Within PW91, PdCuSn8 (C222) (-2.4% uniaxial strain along [100]) is found to have a calculated band gap of 0.00 eV.
ordered Ge2.5Si0.5N4 (F-43m) (under biaxial strain of -3% in the (001) plane) was studied in PBEsol, where its calculated band gap equals 1.58 eV.
Ag5NiSn2 (Pmm2) was studied in r²SCAN, where its calculated band gap equals 0.00 eV.
Ge2SbAlTe5 (P3m1) was studied in r²SCAN (remark: doubtful: the gap is so narrow that the bands may be crossed or inverted), where its calculated band gap equals 0.10 eV.
germanium-IV was studied in PBE+D3(BJ), where its calculated band gap equals 0.00 eV.
tetragonal cesium lead iodide was studied in PBE0@PBE, where its calculated band gap equals 2.82 eV.
Within PBEsol, W3Nb2 (I4/mmm) (on the lattice of W3Mo2) is found to have a calculated band gap of 0.00 eV.
Within PBE, Ag6GaBi (Pmm2) (under biaxial strain of -0.75% in the (001) plane) is found to have a calculated band gap of 0.00 eV.
Within PBE0, MgVO3 (Cmcm) is found to have a calculated band gap of 4.78 eV.
Within PBE, ScLaSi2O7 (C2) (with the lattice vectors of ScInSi2O7) is found to have a calculated band gap of 4.92 eV.
BaAl4 (I4/mmm) was studied in AM05, where its calculated band gap equals 0.00 eV.
Al6P2NAs3 (P31m) (with the lattice vectors of Ga6P2NAs3) was studied in HSE06+D3(BJ), where its calculated band gap equals 1.36 eV.